Computed values

With r2SCAN, we obtain for the (111) facet of Ru₂MoAl (Fm3̄m) a surface energy of 2.47 J/m^2. With r²SCAN+rVV10, we obtain for the (103) surface of Sr4Bi2O (I4mm) (remark: may be polar) a surface energy of 0.82 J/m^2. With r²SCAN+rVV10, we obtain for the (100) facet of TiRh₂Cu (P4/mmm) a surface energy of 2.64 J/m^2. With r2SCAN, we obtain for the (211) surface of HfMoAl (Imma) a surface energy of 2.21 J/m^2.